DFT-HSE06 gives the (11-20) surface of Al4P3As [P3m1] (7.8 Å film) an average nearest-neighbor distance of 2.335 Å, a film thickness measured between the outermost atomic centers of 6.497 Å and a minimum atomic pair distance r_min of 2.294 Å.
DFT-r2SCAN predicts that a (1 0 0) slab of AuPtW [P4/nmm, tetragonal] (5.5 Å thin film) has an average nearest-neighbor distance of 2.687 Å, a film thickness measured between the outermost atomic centers of 4.593 Å and a minimum atomic pair distance r_min of 2.597 Å.
DFT-HSE06 predicts that a (1 0 0) slab of Ag₂GeS₂Te [Imm2, orthorhombic] (4.1 Å thin film) has an average nearest-neighbor distance of 2.315 Å, a film thickness measured between the outermost atomic centers of 2.702 Å and a minimum atomic pair distance r_min of 2.146 Å.
DFT-r2SCAN predicts that the (010) surface of RbKAu2 [Amm2] (9.3 Å film) has an average nearest-neighbor distance of 3.029 Å, a film thickness measured between the outermost atomic centers of 7.299 Å and a minimum atomic pair distance r_min of 2.767 Å.
DFT-PBEsol gives a (1 1 0) slab of B2 YAl (7.6 Å thin film) an average nearest-neighbor distance of 3.087 Å, a film thickness measured between the outermost atomic centers of 5.199 Å and a minimum atomic pair distance r_min of 3.087 Å.
DFT-r2SCAN predicts that the (110) surface of Ti2Mo2Rh [I4/mmm] (6.6 Å film) has an average nearest-neighbor distance of 2.602 Å, a film thickness measured between the outermost atomic centers of 4.396 Å and a minimum atomic pair distance r_min of 2.543 Å.
DFT-r2SCAN predicts that the (110) surface of La4YIn5 [P4/mmm] (10.8 Å film) has an average nearest-neighbor distance of 3.336 Å, a film thickness measured between the outermost atomic centers of 8.652 Å and a minimum atomic pair distance r_min of 3.216 Å.
DFT-r2SCAN predicts that the (11-20) surface of Pt2Ni3Sn4 [P3m1] (6.2 Å film) has an average nearest-neighbor distance of 2.561 Å, a film thickness measured between the outermost atomic centers of 4.648 Å and a minimum atomic pair distance r_min of 2.493 Å.
DFT-r2SCAN gives a (0 1 0) slab of InZr₅ [Cmmm, orthorhombic] (6.8 Å thin film) an average nearest-neighbor distance of 3.107 Å, a film thickness measured between the outermost atomic centers of 4.356 Å and a minimum atomic pair distance r_min of 3.105 Å.
DFT-r2SCAN predicts that the (111) surface of Ba6Sr2Pd [Fm-3m] (21.6 Å film) has an average nearest-neighbor distance of 3.433 Å, a film thickness measured between the outermost atomic centers of 18.34 Å and a minimum atomic pair distance r_min of 3.090 Å.
DFT-r2SCAN gives the (110) surface of Co4PtNi8 [C2/m] (9.6 Å film) an average nearest-neighbor distance of 2.396 Å, a film thickness measured between the outermost atomic centers of 8.979 Å and a minimum atomic pair distance r_min of 2.318 Å.
DFT-PBEsol gives a (1 0 1) slab of Co₂PrB₂ [I4/mmm, tetragonal] (9.9 Å thin film) an average nearest-neighbor distance of 2.119 Å, a film thickness measured between the outermost atomic centers of 8.692 Å and a minimum atomic pair distance r_min of 1.883 Å.
DFT-r2SCAN predicts that the (110) surface of TaCoCuAl [F-43m] (10.5 Å film) has an average nearest-neighbor distance of 2.473 Å, a film thickness measured between the outermost atomic centers of 9.152 Å and a minimum atomic pair distance r_min of 2.390 Å.
DFT-r2SCAN predicts that a (101̄1) slab of Pd₂Cr₂C [R3̄m, rhombohedral] (4.8 Å thin film) (remark: doubtful) has an average nearest-neighbor distance of 2.206 Å, a film thickness measured between the outermost atomic centers of 3.980 Å and a minimum atomic pair distance r_min of 1.922 Å.
HSE06+D3 predicts that a sheet of PbMnBr4 [P2/m] (3 layers) has an average nearest-neighbor distance of 2.773 Å, a geometric thickness (center to center of the outermost atoms) of 15.98 Å and an average layer-to-layer distance of 6.374 Å.
DFT-PBEsol gives a (1 0 0) slab of Pd₂NpGe₂ [I4/mmm, tetragonal] (8.2 Å thin film) an average nearest-neighbor distance of 2.568 Å, a film thickness measured between the outermost atomic centers of 6.510 Å and a minimum atomic pair distance r_min of 2.433 Å.
DFT-r2SCAN gives a (1 0 0) slab of Rb₂PBr₅ [I4mm, tetragonal] (11.6 Å thin film) an average nearest-neighbor distance of 2.730 Å, a film thickness measured between the outermost atomic centers of 11.45 Å and a minimum atomic pair distance r_min of 2.240 Å.
DFT-HSE06 gives a (101̄1) slab of Ca₂BaP₂ [P3̄m1, trigonal] (14.5 Å thin film) an average nearest-neighbor distance of 2.955 Å, a film thickness measured between the outermost atomic centers of 12.89 Å and a minimum atomic pair distance r_min of 2.829 Å.
r2SCAN+D3(BJ) predicts that a sheet of tin sesquioxide (Sn₂O₃) [C2/m, monoclinic] (1-layer) has an average nearest-neighbor distance of 2.070 Å, a geometric thickness (center to center of the outermost atoms) of 4.948 Å, a unit-cell parameter a of 3.219 Å and a lattice parameter b of 14.85 Å.
DFT-PBEsol predicts that a (10-10) film of Ni₅Mn (~7 Å thick ({11-20} of the parent hexagonal lattice), outermost Ni replaced by Co) has an average nearest-neighbor distance of 2.384 Å, a geometric thickness (center to center of the outermost atoms) of 6.105 Å and a d_NN between a substituted site and the rest of the film of 2.356 Å.
DFT-r2SCAN predicts that a (112̄0) slab of VMnInF₆ [P312, trigonal] (5.5 Å thin film) has an average nearest-neighbor distance of 1.945 Å, a film thickness measured between the outermost atomic centers of 5.652 Å and a minimum atomic pair distance r_min of 1.842 Å.
DFT-r2SCAN predicts that the (10-10) surface of AlTiSiN [P63mc] (4.9 Å film) (remark: doubtful: the cells may differ in a second way, such as a distortion that only some of them made, so their differences needn't come from the stated change) has an average nearest-neighbor distance of 2.092 Å and a minimum atomic pair distance r_min of 1.807 Å.
DFT-r2SCAN gives a (101̄0) slab of Ga₂AgPd₂Sc [P3̄m1, trigonal] (7.6 Å thin film) an average nearest-neighbor distance of 2.556 Å, a film thickness measured between the outermost atomic centers of 6.373 Å and a minimum atomic pair distance r_min of 2.416 Å.
DFT-r2SCAN predicts that the (010) surface of Mg3PtPd [Cmcm] (15.9 Å film) has an average nearest-neighbor distance of 2.686 Å, a film thickness measured between the outermost atomic centers of 13.79 Å and a minimum atomic pair distance r_min of 2.655 Å.
DFT-PBEsol predicts that a (1 0 0) slab of Sc₂Te [C2/m, monoclinic] (15.0 Å thin film) has an average nearest-neighbor distance of 2.923 Å, a film thickness measured between the outermost atomic centers of 12.78 Å and a minimum atomic pair distance r_min of 2.866 Å.
DFT-PBEsol gives a (0 1 0) slab of MnZrP [Pnma, orthorhombic] (7.2 Å thin film) an average nearest-neighbor distance of 2.426 Å, a film thickness measured between the outermost atomic centers of 5.467 Å and a minimum atomic pair distance r_min of 2.328 Å.
DFT-r2SCAN predicts that a (1 1 0) slab of Al₅Ni₂RhRu₂ [P4mm, tetragonal] (6.3 Å thin film) has an average nearest-neighbor distance of 2.486 Å, a film thickness measured between the outermost atomic centers of 4.288 Å and a minimum atomic pair distance r_min of 2.349 Å.
DFT-PBEsol gives a (0001) slab of PdCo [R3̄m, rhombohedral] (8.4 Å thin film) an average nearest-neighbor distance of 2.498 Å, a film thickness measured between the outermost atomic centers of 6.068 Å and a minimum atomic pair distance r_min of 2.395 Å.
DFT-r2SCAN predicts that the (0001) surface of Ta2W [P-3m1] (8.5 Å film) has an average nearest-neighbor distance of 2.712 Å, a film thickness measured between the outermost atomic centers of 7.096 Å and a minimum atomic pair distance r_min of 2.686 Å.
DFT-r2SCAN gives the (100) surface of Sc2AlN3 [P21/m] (10.6 Å film) an average nearest-neighbor distance of 2.026 Å, a film thickness measured between the outermost atomic centers of 9.233 Å and a minimum atomic pair distance r_min of 1.883 Å.
DFT-HSE06 gives a (112̄0) slab of WAl₂O₆ [P3̄1m, trigonal] (7.2 Å thin film) an average nearest-neighbor distance of 1.804 Å, a film thickness measured between the outermost atomic centers of 6.796 Å and a minimum atomic pair distance r_min of 1.716 Å.
DFT-r2SCAN gives a (0001) slab of indium(I) selenide (In₂Se) [P6₃/mmc, hexagonal] (22.5 Å thin film) an average nearest-neighbor distance of 2.975 Å, a film thickness measured between the outermost atomic centers of 20.60 Å and a minimum atomic pair distance r_min of 2.962 Å.